GGA-PBEsol gives rock-salt ZrC in Fm-3m a phonon-limited electrical resistivity at 300 K in the lowest-resistivity direction of 16.07 μΩ·cm, a resistivity anisotropy ρ<sub>max</sub>/ρ<sub>min</sub> of 1.00 and a ρ(300 K) for 8 nm × 8 nm wire of 44.0 μΩ·cm.
r2SCAN+rVV10 predicts that CaAgI<sub>3</sub> in R-3c has a volume per atom of 37.6 Å^3/atom.
r²SCAN gives TlWO<sub>3</sub> in Pm-3m a mass per unit volume of 11.45 g cm⁻³, an energy relative to competing phases of 150 meV atom⁻¹, a cohesive energy per atom of 5.47 eV/atom and an electronic DOS g(E<sub>F</sub>) of 0.22 per eV per atom.
HSE06, on the structure from r2SCAN gives TiMoB2O8 in I-4m2 a high-frequency dielectric constant (HSE06) of 6.07.
DD-r2SCANH predicts that wurtzite AlP in P6<sub>3</sub>mc has a bandgap difference (lowest direct − fundamental, DD-r2SCANH) of 0.63 eV.
r²SCAN predicts that LiNb2O5 in Cmcm has a total magnetic moment per atom of 0.00 μB/atom.
r²SCAN predicts that Y<sub>3</sub>CdO in Pm-3m has a total magnetic moment per atom of 0.00 μB/atom.
r²SCAN predicts that Sr<sub>2</sub>PbO<sub>2</sub>(SO<sub>4</sub>) in Cmc2<sub>1</sub> has a total magnetic moment per atom of 0.00 μB/atom.